First-principles data

## Ir4Fe5 (R-3m)
r²SCAN results
heat of formation: -0.1 eV atom⁻¹

## InLa2N (P6_3/mmc)
r²SCAN results
heat of formation: -0.9 eV atom⁻¹

## Ag2TeO4 (C2/c)
r²SCAN results
heat of formation: -0.7 eV atom⁻¹

## Ba5OS4 (R-3m)
r²SCAN results
heat of formation: -2.4 eV atom⁻¹

## Zn2CuBa (Cmcm)
r²SCAN results
heat of formation: -0.2 eV atom⁻¹

## RbAuBi2 (Cmcm)
r²SCAN+rVV10 results
heat of formation: -0.2 eV atom⁻¹

## VRbO3 (Pbcm)
r²SCAN+rVV10 results
heat of formation: -2.6 eV atom⁻¹

## ErPtAs (P63/mmc)
r²SCAN results
heat of formation: -1.4 eV atom⁻¹